{"formula": "scheelite-type barium tungstate", "sg": "I41/a", "xc": "PBE+U", "maximum Gamma-point phonon wavenumber with the LO-TO correction [cm⁻¹]": 902}
{"formula": "monoclinic magnesium tungstate", "xc": "BLYP", "maximum Gamma-point phonon wavenumber with the LO-TO correction [cm⁻¹]": 866}
{"formula": "β-Bi2Mo2O9", "xc": "DFT (PBEsol)", "maximum Gamma-point phonon wavenumber with the LO-TO correction [cm⁻¹]": 907}
{"formula": "RbClO3", "sg": "R3m", "xc": "DFT (PBE)", "maximum Gamma-point phonon wavenumber with the LO-TO correction [cm⁻¹]": 974}
{"formula": "trigonal slaked lime", "sg": "P-3m1", "xc": "DFT-LDA", "maximum Gamma-point phonon wavenumber with the LO-TO correction [cm⁻¹]": 3651}
{"formula": "monoclinic bismuth manganite", "sg": "C2/c", "xc": "PBE+D3", "remark": "the same as without the splitting, since it is a metal in PBE+D3", "maximum Gamma-point phonon wavenumber with the LO-TO correction [cm⁻¹]": 520}
{"formula": "pyrochlore lanthanum hafnate", "xc": "PBE+D3", "maximum Gamma-point phonon wavenumber with the LO-TO correction [cm⁻¹]": 742}
{"formula": "zinc-blende ZnS", "sg": "F-43m", "xc": "r2SCANh", "maximum Gamma-point phonon wavenumber with the LO-TO correction [cm⁻¹]": 347, "LO(Γ) frequency [cm⁻¹]": 347, "measured": "zone-centre LO phonon = 352 cm⁻¹ (β)"}
{"formula": "rock salt ytterbium monosulfide", "sg": "Fm-3m", "xc": "B3LYP", "maximum Gamma-point phonon wavenumber with the LO-TO correction [cm⁻¹]": 260, "LO(Γ) frequency [cm⁻¹]": 260, "measured": "zone-centre LO phonon = 276 cm⁻¹ (77 K, IR)"}
{"formula": "trigonal rubidium iron molybdate", "sg": "P-3m1", "xc": "r2SCAN+U", "remark": "with HSE06's ε∞", "maximum Gamma-point phonon wavenumber with the LO-TO correction [cm⁻¹]": 984}
{"formula": "cubic boron phosphide", "xc": "PBEsol, harmonic, on the crystal relaxed again in that", "maximum Gamma-point phonon wavenumber with the LO-TO correction [cm⁻¹]": 817, "TO phonon frequency at Γ [cm⁻¹]": 811, "measured": "zone-centre LO phonon = 102 meV, zone-centre TO phonon = 799 cm⁻¹ (zincblende)"}
{"formula": "titanium aluminum carbide 312 MAX phase", "xc": "r2SCAN+rVV10", "remark": "the same as without the splitting, since it is a metal in r²SCAN+rVV10", "maximum Gamma-point phonon wavenumber with the LO-TO correction [cm⁻¹]": 677}
{"formula": "WTe2", "sg": "Pmn21", "xc": "HSE06 hybrid DFT", "remark": "the same as without the splitting, since it is a metal in HSE06", "maximum Gamma-point phonon wavenumber with the LO-TO correction [cm⁻¹]": 250}
{"formula": "orthorhombic yttrium orthoferrite", "sg": "Pnma", "xc": "r2SCAN+U, harmonic", "remark": "with Born charges and ε∞ in PBEsol+U", "maximum Gamma-point phonon wavenumber with the LO-TO correction [cm⁻¹]": 650}
{"formula": "2H-tungsten diselenide", "sg": "P63/mmc", "xc": "PBEsol, harmonic, on the crystal relaxed again in that", "maximum Gamma-point phonon wavenumber with the LO-TO correction [cm⁻¹]": 306}
{"formula": "orthorhombic KV4O10", "sg": "Cmcm", "xc": "r2SCAN+rVV10", "remark": "the same as without the splitting, since it is a metal in r²SCAN+rVV10", "maximum Gamma-point phonon wavenumber with the LO-TO correction [cm⁻¹]": 1081}
{"formula": "trigonal cesium hexafluorohafnate", "sg": "P-3m1", "xc": "r2SCAN meta-GGA", "maximum Gamma-point phonon wavenumber with the LO-TO correction [cm⁻¹]": 581}
{"formula": "sodium chloride", "xc": "DFT-LDA", "maximum Gamma-point phonon wavenumber with the LO-TO correction [cm⁻¹]": 270, "LO(Γ) frequency [cm⁻¹]": 270, "measured": "zone-centre LO phonon = 265 cm⁻¹"}
{"formula": "indium nitride", "xc": "HSE06 hybrid DFT", "maximum Gamma-point phonon wavenumber with the LO-TO correction [cm⁻¹]": 611, "measured": "zone-centre LO phonon = 598 cm⁻¹ (wurtzite, 300 K, E1, 647 nm excitation, Raman scattering)"}
{"formula": "delafossite LaCuO2", "sg": "R-3m", "xc": "r2SCAN+rVV10", "maximum Gamma-point phonon wavenumber with the LO-TO correction [cm⁻¹]": 707}
{"formula": "tetragonal yttrium orthovanadate", "sg": "I41/amd", "xc": "BLYP", "maximum Gamma-point phonon wavenumber with the LO-TO correction [cm⁻¹]": 908}
{"formula": "rock salt strontium oxide", "xc": "r2SCAN+rVV10", "maximum Gamma-point phonon wavenumber with the LO-TO correction [cm⁻¹]": 477, "LO(Γ) frequency [cm⁻¹]": 477, "measured": "zone-centre LO phonon = 472 cm⁻¹"}
{"formula": "scheelite strontium tungstate", "sg": "I41/a", "xc": "r2SCAN meta-GGA", "maximum Gamma-point phonon wavenumber with the LO-TO correction [cm⁻¹]": 941}
{"formula": "epsilon-iron monosilicide", "sg": "P213", "xc": "r2SCAN+rVV10", "remark": "the same as without the splitting, since it is a metal in r²SCAN+rVV10", "maximum Gamma-point phonon wavenumber with the LO-TO correction [cm⁻¹]": 463}